Formula	Space group	System	Theory	Result
Bi<sub>3</sub>CeS<sub>8</sub>Tl<sub>3</sub>	#166	-	r2SCAN+rVV10	E$_{hull}$ 32 meV/atom; energy of cohesion 3.70 eV/atom; theoretical density 6.41 g/cm³; DFT+SOC formation energy -0.688 eV/atom
Ba$_{2}$RuCuGa$_{6}$	R$\bar{3}$m	Mössbauer signal from 99Ru nuclei	DFT-r2SCAN	chemical isomer shift of Ru relative to ruthenium metal -0.38 mm/s; quadrupolar coupling constant at the Ru nucleus 0.13 mm/s; V$_{zz}$(Ru) 1.72 ×10²¹ V/m²; (V$_{xx}$ − V$_{yy}$)/V$_{zz}$ at the Ru site 0.01
Li<sub>2</sub>Rb<sub>2</sub>S<sub>4</sub>U	#12	-	r2SCAN+rVV10	enthalpy of formation -1.67 eV/atom
IrGeP	Pmn2$_{1}$	-	DFT-r2SCAN	electron effective mass m* 0.73 m_0
Y$_{3}$Rh$_{8}$Cu	R3m	-	DFT-r2SCAN	average QTAIM atomic volume of Y 14.3 Å^3; average QTAIM atomic volume of Rh 18.3 Å^3; average QTAIM atomic volume of Cu 14.8 Å^3
V$_{4}$Mn$_{5}$Zn	P4/mmm	-	DFT-r2SCAN	minimum vanadium–manganese bond distance d$_{min}$ 2.55 Å; minimum manganese–zinc bond distance d$_{min}$ 2.63 Å
Fe$_{6}$Ni$_{5}$Zn	Cmmm	-	DFT-r2SCAN	average QTAIM charge of Fe 0.28 e; average QTAIM charge of Ni -0.33 e; average QTAIM charge of Zn -0.04 e
Sr2Au4Ga3Bi	P-4m2	-	DFT-r2SCAN	cell volume per atom 23.1 Å3/atom
rhombohedral LaNiO$_{3}$	-	-	r2SCAN+U	Ni local moment 1.19 μ_B; O local moment -0.08 μ_B
Sr$_{2}$ScNbO$_{6}$	C2/m	-	DFT-r2SCAN	Sc 3d orbital occupancy per atom 1.2; occupied Sc 3d band centre relative to the VBM -2.42 eV; Nb 4d orbital occupancy per atom 2.5; occupied Nb 4d band centre relative to the VBM -3.42 eV; O 2p orbital occupancy per atom 5.1; occupied O 2p band centre relative to the VBM -1.81 eV
B<sub>2</sub>La<sub>2</sub>Rh<sub>5</sub>Zn	#127	-	DFT-r2SCAN	ω$_{p}$ 3.60 eV; rms band velocity at the Fermi level 4.83 ×10⁵ m/s; bulk resistivity × electron mean free path 19.4 ×10⁻¹⁶ Ω m²; lowest plasma frequency ω$_{p}$ 3.17 eV; maximum plasma energy ħω_p 4.34 eV; ρ$_{0λ}$ along the best axis 13.2 ×10⁻¹⁶ Ω m²
MgRh$_{2}$Ge	P4/mmm	-	DFT-r2SCAN	electronic DOS at the Fermi energy 0.41 per eV per atom
HfNiRhPt	Pmmm	-	DFT-r2SCAN	Pt 5d orbital occupancy per atom 8.9; centre of gravity of the occupied Pt 5d states with respect to the Fermi energy -3.93 eV
Pd$_{3}$GaAs	Pmc2$_{1}$	-	DFT-r2SCAN	electronic DOS at the Fermi energy 0.37 per eV per atom
ZrPd$_{2}$Pt$_{8}$	C2/m	-	DFT-r2SCAN	elastic stiffness C11 332 GPa; elastic stiffness C12 212 GPa; elastic stiffness C13 159 GPa; elastic stiffness C22 298 GPa; elastic stiffness C23 215 GPa; elastic stiffness C33 322 GPa
VNi$_{4}$Zn	C2/m	-	DFT-r2SCAN	interband contribution to ε$_{2}$ at 0.5 eV 95; interband contribution to ε$_{2}$ at 0.75 eV 65; interband contribution to ε$_{2}$ at 1 eV 49; interband contribution to ε$_{2}$ at 1.25 eV 41; interband contribution to ε$_{2}$ at 1.5 eV 37; interband contribution to ε$_{2}$ at 2 eV 33
ThCmO4	I41/amd	-	DFT-r2SCAN	enthalpy of formation -3.59 eV/atom
VWAsP	Pmn2$_{1}$	-	DFT-r2SCAN	V$_{zz}$(As) -8.02 ×10²¹ V/m²; (V$_{xx}$ − V$_{yy}$)/V$_{zz}$ at the As site 0.76; As NQCC (absolute value) 60.3 MHz; maximum arsenic nuclear quadrupole resonance (NQR) frequency 32.9 MHz; V$_{zz}$(P) -3.39 ×10²¹ V/m²; (V$_{xx}$ − V$_{yy}$)/V$_{zz}$ at the P site 0.62
Li$_{2}$TcI$_{6}$	R$\bar{3}$	-	r2SCAN+rVV10 shifted to the HSE06 gap	refractive index extrapolated to infinite wavelength 2.51; high-frequency relative permittivity 6.32; refractive index n (λ = 589 nm) 3.53; birefringence in the long-wavelength limit 0.008; birefringence Δn at 589 nm 0.485; direct-transition absorption onset at α = 1 × 10⁴ cm⁻¹ 1.88 eV
PbSnBr$_{4}$	P2/m	-	r2SCAN+rVV10	electron mass parallel to the b-axis 0.32 m_0; electron m* (∥ c) 0.33 m_0; electron effective mass along a 1.3 m_0
NaFeCl$_{3}$	P2$_{1}$/m	-	r2SCAN+U+rVV10	mean Fe spin magnetic moment including the spin polarization it induces 4 μ_B
GaSnS2	I4/mcm	-	DFT-r2SCAN	Ga 4s orbital occupancy per atom 1.0; centre of gravity of the occupied Ga 4s states with respect to the Fermi energy -9.44 eV; Ga 4p orbital occupancy per atom 1.6; Sn 5s orbital occupancy per atom 1.8; centre of gravity of the occupied Sn 5s states with respect to the Fermi energy -7.25 eV; Sn 5p orbital occupancy per atom 1.9
MnFeSn$_{4}$	I422	-	DFT-r2SCAN	G-modulus 51.1 GPa; modulus of elasticity in tension 122 GPa; Poisson ratio (ν) 0.20; theoretical density 8.10 g/cm³; bulk modulus (K) 67.5 GPa; Ranganathan–Ostoja-Starzewski anisotropy index 0.18
RaAs$_{3}$	C2/m	-	r2SCAN+rVV10	CIELAB lightness L* 68; a* (CIELAB colour) -2; CIE b* 2; CIE 1976 a,b chroma 3